formula & space group & case & functional & remark & result \\
\hline
Mo$_2$ZrO$_8$ & P$\bar{3}$m1 & copper-on-molybdenum substitution, 25% Cu-doped & HSE06+D3(BJ) & - & theoretical gap between filled and empty levels 1.075 eV; net spin moment of the cell 5 μB; largest spin moment on one atom 1.050 μB \\
VGaO$_4$ & Pnc2 & silicon-on-gallium substitution, 25% Si-doped & DD-RSH-CAM & - & theoretical gap between filled and empty levels 3.701 eV; net spin moment of the cell 1 μB; largest spin moment on one atom 0.865 μB \\
CuCsSe$_4$ & P2$_1$2$_1$2$_1$ & neutral vacant cesium site, supercell size: 48 atoms & MS1 & - & theoretical gap between filled and empty levels 0.000 eV \\
Sr2GeSe4 & Ama2 & P substituting for Se (3-fold site), 1 in 16 & DFT-r2SCAN & - & theoretical gap between filled and empty levels 0.735 eV \\
Bi$_2$GeO$_5$ & Cm & arsenic-on-oxygen substitution (site 3 of 4), 1/20 substitution & DFT-HSE06 & - & theoretical gap between filled and empty levels 1.018 eV; net spin moment of the cell 1 μB; largest spin moment on one atom 0.387 μB \\
ordered InP$_{0.125}$As$_{0.875}$ & Cm & antimony-on-arsenic substitution (site 4 of 7), 1/21 substitution & N12 & - & theoretical gap between filled and empty levels 0.000 eV \\
6H-ZnS & P6$_3$mc & antimony-on-zinc substitution (site 2 of 3), 1/18 substitution & DFT (LDA) & - & theoretical gap between filled and empty levels 0.188 eV \\
HgGeSb$_2$ & I$\bar{4}$2d & boron-on-germanium substitution, 12.5% B-doped & DFT-HSE06 & - & theoretical gap between filled and empty levels 0.000 eV \\
Ca$_3$SiO & Pm$\bar{3}$m & neutral interstitial silicon, supercell size: 40 atoms & DFT-PBEsol & - & theoretical gap between filled and empty levels 0.000 eV \\
hexagonal CrSi$_2$ & - & magnesium-on-silicon substitution, 1/18 substitution & r²SCAN+rVV10 & - & theoretical gap between filled and empty levels 0.000 eV \\
GeBiTe$_3$ & P$\bar{1}$ & arsenic-on-germanium substitution, 1/6 substitution & DFT-HSE06 & - & theoretical gap between filled and empty levels 0.000 eV \\
Sb$_2$Se$_2$Te & R3m & rhenium-on-antimony substitution (next to 6 Se), 1/14 substitution & HISS & - & theoretical gap between filled and empty levels 0.185 eV; net spin moment of the cell 2 μB; largest spin moment on one atom 1.463 μB \\
Hf$_3$Sr$_2$BaO$_9$ & P4/mmm & neutral vacant hafnium site (site 2 of 2), supercell size: 30 atoms & DFT-HSE06 & doubtful: the run may have ended in a false, metastable or unconverged electronic or spin state & theoretical gap between filled and empty levels 0.028 eV; largest spin moment on one atom 0.693 μB \\
CuSbS & Pnma & - & DFT-PBEsol & - & theoretical gap between filled and empty levels 0.000 eV \\
SnGe2Si4 & Imm2 & neutral Sn vacancy (next to 2 Ge and 2 Si), 28-atom cell & DFT-r2SCAN & - & theoretical gap between filled and empty levels 0.000 eV \\
Ca2CoTeO6 & P21/c & neutral O vacancy (site 3 of 3), 40-atom cell & DFT-PBEsol & - & theoretical gap between filled and empty levels 0.016 eV \\
stannite CdCu$_2$GeTe$_4$ & - & arsenic-on-tellurium substitution, 1/16 substitution & DFT-PBEsol & - & theoretical gap between filled and empty levels 0.000 eV \\
SnHgAg$_2$S$_2$Te$_2$ & C2 & indium-on-mercury substitution, 1/4 substitution & OFR2 & - & theoretical gap between filled and empty levels 0.000 eV \\
beta-H$_3$Fe$_2$O$_3$Cl & - & cobalt-on-iron substitution (4-fold site), 1/8 substitution & DFT-HSE06 & - & theoretical gap between filled and empty levels 2.927 eV; net spin moment of the cell 31 μB; largest spin moment on one atom 3.630 μB \\
ordered Ga$_{0.5}$Al$_{0.5}$As$_{0.875}$Sb$_{0.125}$ & Cm & neutral vacant aluminum site (site 4 of 4), supercell size: 32 atoms & GAM & - & theoretical gap between filled and empty levels 0.000 eV \\
C54 Al$_2$Ru & - & gold-on-aluminum substitution, 1/16 substitution & LAK & - & theoretical gap between filled and empty levels 0.000 eV \\
orthorhombic AgCNS & - & vanadium-on-silver substitution, 1/8 substitution & HISS & - & theoretical gap between filled and empty levels 1.876 eV; net spin moment of the cell 4 μB; largest spin moment on one atom 2.414 μB \\
2H-AlAgO$_2$ & - & vanadium-on-aluminum substitution, 1/8 substitution & DD-RSH-CAM & - & theoretical gap between filled and empty levels 3.215 eV; net spin moment of the cell 2 μB; largest spin moment on one atom 1.887 μB \\
AlTi$_4$N$_3$ & P6$_3$/mmc & tantalum-on-aluminum substitution, 25% Ta-doped & DFT-HSE06 & - & theoretical gap between filled and empty levels 0.000 eV \\
RuCaO$_4$ & I4$_1$ & - & DFT-HSE06 & - & theoretical gap between filled and empty levels 2.047 eV; largest spin moment on one atom 1.149 μB \\
BaRh2Si9 & P-1 & neutral Rh vacancy (site 1 of 2), 48-atom cell & DFT-HSE06 & - & theoretical gap between filled and empty levels 0.000 eV \\
In3GaAl4P8 & P3m1 & Si substituting for Ga, 1 in 4 & HISS & - & theoretical gap between filled and empty levels 0.000 eV \\
ordered GaP$_{0.125}$As$_{0.875}$ & R3 & silicon-on-gallium substitution (site 2 of 4), 1/16 substitution & vdW-DF3-opt1 & - & theoretical gap between filled and empty levels 0.000 eV \\
Al$_3$As$_2$Sb & P6$_3$mc & neutral vacant antimony site, supercell size: 48 atoms & DFT (LDA) & doubtful: the moment doesn't fit the electron count, so bands are partly filled on this k-mesh & theoretical gap between filled and empty levels 0.000 eV \\
YPS & Pnma & strontium-on-yttrium substitution (site 2 of 2), 1/16 substitution & DFT-PBEsol & doubtful: the cell isn't fully relaxed & theoretical gap between filled and empty levels 0.000 eV \\
stannite CdCu$_2$GeSe$_4$ & I$\bar{4}$2m & - & DFT-HSE06 & - & theoretical gap between filled and empty levels 0.849 eV \\
Al$_4$BaS$_7$ & Pmn2$_1$ & phosphorus-on-sulfur substitution (site 3 of 4), 1/14 substitution & DFT-PBEsol & - & theoretical gap between filled and empty levels 0.494 eV \\